rhombohedral Fe$_2$Cr$_2$O$_9$ (R$\bar{3}$) / r²SCAN+U / theoretical band gap 2.27 eV
triclinic MgS$_2$O$_7$ (P$\bar{1}$) / DFT-PBE / formation energy from the elements -1.63 eV atom⁻¹
triclinic KBi$_2$CdO$_6$ (P$\bar{1}$) / r²SCAN+rVV10 / average volume per atom 18.6 Å³ per atom
orthorhombic BiSn$_2$S$_2$Br$_3$ (Cmcm) / r²SCAN+rVV10 / formation energy from the elements -0.64 eV atom⁻¹
monoclinic Gd$_2$NiSi$_2$ (C2/m) / DFT-PBE / ρ 7.33 g/cm^3 / energy relative to competing phases -6 meV/atom / crystal binding energy relative to isolated atoms 5.05 eV atom⁻¹ / D(E$_F$) 0.59 per eV per atom
monoclinic LaPtH$_5$ (P2$_1$) / DFT (r2SCAN) / formation energy from the elements -0.53 eV atom⁻¹
orthorhombic K$_2$ZnBi$_2$ (Ibam) / r²SCAN+rVV10 / formation energy from the elements -0.22 eV atom⁻¹
tetragonal MnCoNiAs (P4/nmm) / DFT-PBE / total magnetic moment per atom 1.32 μ_B/atom